H-terminated Si₀.₅Ge₀.₅(100)-(2×1) (one H per dimer atom) after addition of 1.6 HF per nm², recoil ejection of SiF2 from the surface, kick along the outward normal to the group SiF2 as a whole, which has 1 Si-Si and 1 Si-Ge bonds to the surface and whose Si lies 1.45 Å below the highest atom, 1.22 nm² cell at 0 K
functional: r²SCAN molecular dynamics
remark: not checked against measurements
estimated outward kinetic energy of the ejected SiF₂ after a recoil of 4.909 eV: 0.04 eV
estimated outward kinetic energy of the ejected SiF₂ after a recoil of 5.179 eV: 0.19 eV